DFT results

formula  space group  method  remark  result
AcCrAsO6  C2  hybrid DFT (HSE06)  -  computed Eg (direct) 2.80 eV; computed band gap with SOC 2.79 eV
Ra2FeTaO6  Fm-3m  hybrid DFT (HSE06)  -  computed Eg (direct) 3.22 eV; computed band gap with SOC 3.09 eV
CoCrGeO6  P4_2nm  hybrid DFT (HSE06)  -  computed Eg (direct) 1.06 eV
MgI2·H2O  Pnma  r²SCAN+rVV10  -  computed Eg (direct) 4.45 eV; computed band gap with SOC 4.16 eV
BaAgBiTe3  P2_1/m  hybrid DFT (HSE06)  -  computed Eg (direct) 1.39 eV; computed band gap with SOC 0.53 eV; computed Eg^dir (with SOC) 0.62 eV
C14H10S5  P-1  hybrid DFT (HSE06)  -  computed Eg (direct) 3.11 eV; computed band gap with SOC 3.00 eV
Ag2SnTeS2  Imm2  hybrid DFT (HSE06)  -  computed Eg (direct) 0.94 eV; computed band gap with SOC 0.93 eV; computed Eg^dir (with SOC) 0.93 eV
Ba2SnTe3  P-3m1  hybrid DFT (HSE06)  -  computed Eg (direct) 1.95 eV; computed band gap with SOC 1.73 eV; computed Eg^dir (with SOC) 1.73 eV
C15H16N4O  P-1  r²SCAN+rVV10  -  computed Eg (direct) 3.30 eV
CsS3  P-1  r²SCAN+rVV10  -  computed Eg (direct) 1.97 eV
Co4InO8  C2/m  r²SCAN+U  -  computed Eg (direct) 1.12 eV
Ba2LaZn2TaO8  P4/mmm  hybrid DFT (HSE06)  -  computed Eg (direct) 2.92 eV; computed band gap with SOC 1.27 eV; computed Eg^dir (with SOC) 2.86 eV
Ag2Ta2O3F6  P212121  DFT (r2SCAN)  -  computed Eg (direct) 3.42 eV; computed band gap with SOC 3.20 eV
RbSrTiCl6  Cc  hybrid DFT (HSE06)  -  computed Eg (direct) 2.73 eV
RbFeS2  C2/c  hybrid DFT (HSE06)  -  computed Eg (direct) 2.68 eV
BiPCl  C2/m  hybrid DFT (HSE06)  -  computed Eg (direct) 1.23 eV; computed band gap with SOC 0.33 eV; computed Eg^dir (with SOC) 1.11 eV
NaEuP4O12  P2_1/c  hybrid DFT (HSE06)  -  computed Eg (direct) 3.60 eV
BaSi(BO3)2  R-3  hybrid DFT (HSE06)  -  computed Eg (direct) 6.72 eV; computed band gap with SOC 6.68 eV
Ba5TiN4F2  Amm2  hybrid DFT (HSE06)  -  computed Eg (direct) 1.62 eV; computed band gap with SOC 1.55 eV
BaS2O7  P-1  hybrid DFT (HSE06)  -  computed Eg (direct) 7.02 eV; computed band gap with SOC 7.02 eV
AcCu2GaS4  I222  hybrid DFT (HSE06)  -  computed Eg (direct) 1.63 eV; computed band gap with SOC 1.61 eV; computed Eg^dir (with SOC) 1.64 eV
PuVCl6  C2/m  hybrid DFT (HSE06)  -  computed Eg (direct) 1.84 eV
KCoUTe3  Cmcm  hybrid DFT (HSE06)  -  computed Eg (direct) 1.41 eV
RbBaDyBr6  P-31c  r²SCAN+rVV10  4f levels left out  computed Eg (direct) 5.05 eV